Simulation summary

| formula | symmetry | case | method | remark | highest phonon wavenumber at q = 0 (without LO–TO splitting) [cm^-1] |
|---|---|---|---|---|---|
| CrSe2 (chromium diselenide) | - | ultrathin sheet | DFT (r2SCAN) | not the ground state; without LO-TO splitting | 244 |
| NiCuIr4W2 | P4/nmm, #129 | - | MACE-MPA-0 (machine-learned potential) | without LO-TO splitting | 211 |
| C10H12Br2CuN4O2 | P-1, #2 | at p = 2 GPa | PET-OMat-S+D3(BJ) (machine-learned potential) | without LO-TO splitting | 3164 |
| ordered Sb1.5PAs1.5Ga | Cm, #8 | - | SevenNet-0 (machine-learned potential) | doubtful: it relaxed to a cell whose proportions differ from the given one's by over 8%; without LO-TO splitting | 321 |
| TiAlAuSe4 | I-4, #82 | - | SevenNet-l3i5+D3(BJ) (machine-learned potential) | without LO-TO splitting | 343 |
| Ru2CeKO6 | P4/mmm, #123 | - | SevenNet-l3i5 (machine-learned potential) | without LO-TO splitting | 759 |
| Sn2H6Cl5SeTa | Cmc21, #36 | - | rVV10 | without LO-TO splitting | 1917 |
| CuNiPtSc | Pmmm, #47 | - | DFT (PBEsol) | without LO-TO splitting | 274 |
| Zn5Cu | P4/mmm | - | DFT (PBEsol) | without LO-TO splitting | 203 |
| B4P2AsSb | P3m1 | - | optPBE-vdW | without LO-TO splitting | 736 |
| CoRh2As | I4/mmm, #139 | - | DFT (r2SCAN) | without LO-TO splitting | 251 |
| Y3As2 | R-3m | - | MACE-MPA-0 (machine-learned potential) | without LO-TO splitting | 187 |
| Au3NO3Se | R3c | - | DFT (PBEsol) | without LO-TO splitting | 741 |
| GeCO4 | I-4, #82 | - | vdW-DF2 | without LO-TO splitting | 896 |
| Bi2Sr4Se | I4/mmm, #139 | - | MACE-MPA-0 (machine-learned potential) | without LO-TO splitting | 234 |
| Sn2InNi2 | P3m1, #156 | - | PET-OMat-S (machine-learned potential) | without LO-TO splitting | 187 |
| FeCoAs | F-43m, #216 | - | PET-OMat-S (machine-learned potential) | without LO-TO splitting | 278 |
| Ti2CoNiGe2 | Pmc21 | - | DFT (PBEsol) | without LO-TO splitting | 320 |
| Ni3LiC | Pm-3m, #221 | - | DFT (PBEsol) | without LO-TO splitting | 654 |
| Hf2Sc2O7 | Fd-3m, #227 | - | SevenNet-l3i5 (machine-learned potential) | without LO-TO splitting | 795 |
| C13H16Ru | P-1, #2 | at p = 6 GPa | HSE06+D3(BJ) | doubtful: the cell isn't fully relaxed; without LO-TO splitting | 3297 |
| SnAgCa4N2 | Amm2, #38 | - | PET-OMAD-S (machine-learned potential) | without LO-TO splitting | 470 |
| C22F14 (tetradecafluoropentacene) | C2/m, #12 | at p = 2 GPa | HSE06+D3 | without LO-TO splitting | 2366 |
| PtFeO4 | Imm2, #44 | - | CHGNet 0.3.0 (machine-learned potential) | without LO-TO splitting | 591 |